cubic Y2O3 (Ia-3), Zn on Y's site, charge -2, spin 1/2, on the Y site with 6 O at a mean 2.28 Å, about C1 symmetry, nucleus: Y with 6 O at 2.29 to 2.32 Å, 3.12 Å from the atom with the most spin; HSE06 (remark: this charge is never the stable one; the isotropic part lacks core polarization); ⁸⁹Y Fermi contact coupling a_iso -26.3 MHz; axial component b of the ⁸⁹Y hyperfine tensor (where A∥ = a + 2b) -1.55 MHz